According to MACE-MPA-0 (machine-learned potential), sulvanite-type Cu3NbS4 (P-43m) has a K$_0$ of 40 GPa. According to optB88-vdW, hexagonal ordered W$_{0.5}$Mo$_{0.5}$S$_2$ (P-6m2) has a K$_0$ of 62 GPa. According to PET-OMAD-S (machine-learned potential), hexagonal Ge$_3$Hf$_3$N$_8$ (P-6) has a K$_0$ of 141 GPa. At the PET-OMat-S (machine-learned potential) level, Ru2GeSi (P21) shows a K$_0$ of 179 GPa.